Simulation summary

formula & case & functional & remark & result \\
\hline
gaseous LuH & name: lutetium monohydride & B2GP-PLYP-D3(BJ)//ωB97X-D3(BJ) & not checked against measurements & vertical ionisation energy (VIE) 6.62 eV; adiabatic ionization potential 6.61 eV \\
gaseous RuCp(CO) & name: carbonyl(cyclopentadienyl)ruthenium & ωB97M-V//ωB97X-D3(BJ) & not checked against measurements & vertical ionisation energy (VIE) 6.59 eV; adiabatic ionization potential 6.39 eV; electron affinity at the fixed neutral geometry 0.83 eV; adiabatic electron affinity (AEA) 1.09 eV; E(neutral) − E(anion) at the anion's equilibrium geometry 1.31 eV \\
gaseous Si2H5 & name: disilanyl radical & ωB97M-V//ωB97X-D3(BJ) & not checked against measurements & vertical ionisation energy (VIE) 8.19 eV; electron affinity at the fixed neutral geometry 1.22 eV; adiabatic electron affinity (AEA) 1.88 eV; E(neutral) − E(anion) at the anion's equilibrium geometry 2.49 eV \\
gaseous Rh(NH2)(chd) & name: amido(1,3-cyclohexadiene)rhodium & ωB97M-V//ωB97X-D3(BJ) & not checked against measurements & vertical ionisation energy (VIE) 7.46 eV; adiabatic ionization potential 7.04 eV; adiabatic electron affinity (AEA) 0.37 eV; E(neutral) − E(anion) at the anion's equilibrium geometry 0.76 eV \\
gaseous InCpCl2 & name: dichloro(cyclopentadienyl)indium & PBE0-D3(BJ)//ωB97X-D3(BJ) & not checked against measurements & vertical ionisation energy (VIE) 9.04 eV; ionization energy (adiabatic, cation rearranged) 8.35 eV; electron affinity at the fixed neutral geometry 0.56 eV; adiabatic electron affinity (AEA) for forming the rearranged anion 1.98 eV; vertical detachment energy of the rearranged negative ion 3.24 eV \\
gaseous Fe(CO)2(NO)2 & name: dicarbonyldinitrosyliron & B2GP-PLYP-D3(BJ)//ωB97X-D3(BJ) & not checked against measurements; an electronic state is unsure & vertical ionisation energy (VIE) 8.50 eV \\
gaseous PdMe2 & name: dimethylpalladium & CCSD(T)//ωB97X-D3(BJ) & not checked against measurements & vertical ionisation energy (VIE) 8.39 eV; adiabatic ionization potential 8.29 eV; adiabatic electron affinity (AEA) 0.68 eV; E(neutral) − E(anion) at the anion's equilibrium geometry 2.64 eV \\
gaseous Ru(CO)2(PMe3) & name: dicarbonyl(trimethylphosphine)ruthenium & ωB97M-V//ωB97X-D3(BJ) & not checked against measurements & vertical ionisation energy (VIE) 6.33 eV; adiabatic ionization potential 6.08 eV; electron affinity at the fixed neutral geometry 0.61 eV; adiabatic electron affinity (AEA) 0.89 eV; E(neutral) − E(anion) at the anion's equilibrium geometry 1.22 eV \\
gaseous Bi(SH)2 & name: bis(sulfanyl)bismuth & PBE0-D3(BJ)//ωB97X-D3(BJ) & not checked against measurements & vertical ionisation energy (VIE) 7.62 eV; adiabatic ionization potential 7.28 eV; electron affinity at the fixed neutral geometry 1.60 eV; adiabatic electron affinity (AEA) 1.93 eV; E(neutral) − E(anion) at the anion's equilibrium geometry 2.07 eV \\
gaseous CHCl2Br & name: bromodichloromethane & CCSD(T)//ωB97X-D3(BJ) & - & vertical ionisation energy (VIE) 10.91 eV; adiabatic ionization potential 10.63 eV \\
gaseous GeI2 & name: diiodogermylene & CCSD(T)//ωB97X-D3(BJ) & - & vertical ionisation energy (VIE) 8.96 eV \\
gaseous PbBr3 & name: lead tribromide & r2SCAN-D4//ωB97X-D3(BJ) & not checked against measurements & vertical ionisation energy (VIE) 9.34 eV; ionization energy (adiabatic, cation rearranged) 8.63 eV; electron affinity at the fixed neutral geometry 3.87 eV; adiabatic electron affinity (AEA) 4.43 eV; E(neutral) − E(anion) at the anion's equilibrium geometry 4.54 eV \\